Simulation summary

* tetragonal WPd<sub>8</sub>(110) slab (I4/mmm), d<sub>slab</sub> = 11.6 Å: DFT-PBEsol work function 4.92 eV
* cubic HfRuSb(110) slab (F-43m), d<sub>slab</sub> = 8.8 Å: DFT-r2SCAN work function 4.01 eV
* tetragonal YMnFeSi<sub>2</sub>(100) slab (I-4m2), d<sub>slab</sub> = 3.8 Å: DFT-HSE06 (remark: doubtful) work function 3.82 eV
* ReMo2S4Se2 (Cm, #8), free-standing 2D crystal, 1 layer thick: rev-vdW-DF2 work function 4.25 eV
* monoclinic MnPSe<sub>4</sub> (C2/m), 2D sheet, N = 2 layers: DFT (LDA) work function 5.41 eV
* tetragonal Fe<sub>6</sub>Co<sub>2</sub>N(101) slab (I4/mmm), d<sub>slab</sub> = 12.3 Å: DFT-r2SCAN work function 4.68 eV
* cubic V<sub>4</sub>CuTe<sub>8</sub>(001) slab (F-43m), d<sub>slab</sub> = 16.1 Å: DFT-r2SCAN work function 5.15 eV
* hexagonal Ti<sub>4</sub>Ir<sub>3</sub>(10-10) slab (P6<sub>3</sub>/m), d<sub>slab</sub> = 12.9 Å: DFT-PBEsol work function 3.85 eV
* ZrRh<sub>5</sub>Al<sub>4</sub>, (101)-cut slab, approximately 9 Å thick, indexed in the unit cell of the ordered structure: DFT-PBEsol work function 3.99 eV
* TaPd2Cu (I4/mmm), (100) surface, 3.8 Å film: DFT-r2SCAN work function 4.94 eV
* tetragonal MnBiO<sub>4</sub>(110) slab (I4<sub>1</sub>/amd), d<sub>slab</sub> = 10.2 Å: DFT-HSE06 work function 6.28 eV
* kotulskite (PdTe) (P6<sub>3</sub>/mmc), (10-10) facet, d<sub>slab</sub> = 7.2 Å: DFT (LDA) work function 4.87 eV
* tetragonal Mg<sub>4</sub>ZnSn<sub>3</sub>(110) slab (P4/mmm), d<sub>slab</sub> = 9.1 Å: HISS work function 3.78 eV
* cubic NbCoNiAl(110) slab (F-43m), d<sub>slab</sub> = 6.3 Å: DFT-r2SCAN work function 4.37 eV
* Zr2PdAl, (110) film, about 11 Å thick, with In for the outermost Al: DFT-PBEsol work function 4.02 eV
* Sc2C (P-3m1), (11-20) surface, 8.2 Å film: DFT-PBEsol work function 3.08 eV
* IrGeSe, (001) film, about 14 Å thick (on the ordered crystal's own axes), with S for the outermost Se: DFT (LDA) work function 5.03 eV
* cubic MgYScAl(110) slab (F-43m), d<sub>slab</sub> = 7.5 Å: DFT-r2SCAN work function 3.93 eV
* orthorhombic UB<sub>2</sub>C(001) slab, d<sub>slab</sub> = 12.2 Å: rVV10+SOC work function 4.63 eV
* FeCo3Ga2 (P4/mmm), (110) surface, 8.0 Å film: DFT-HSE06 (remark: doubtful) work function 4.69 eV
* Zr<sub>2</sub>VS<sub>4</sub>Te<sub>2</sub>, Cl<sub>Te</sub> center (next to 2 V and 1 Zr) in a sheet, 1 of 6 replaced: DFT-r2SCAN (remark: doubtful) work function 5.74 eV
* NbPt<sub>4</sub>Pd<sub>2</sub>, (110)-cut slab, about 11 Å thick, orientation given in the ordered crystal's axes, with nickel in place of the outermost palladium: DFT-PBEsol work function 5.27 eV
* orthorhombic La<sub>2</sub>Ni<sub>2</sub>Zn(100) slab (Immm), d<sub>slab</sub> = 6.5 Å: DFT-PBEsol work function 2.92 eV
* tetragonal Ag<sub>9</sub>Cu(110) slab (P4/m), d<sub>slab</sub> = 18.0 Å: DFT-r2SCAN work function 4.01 eV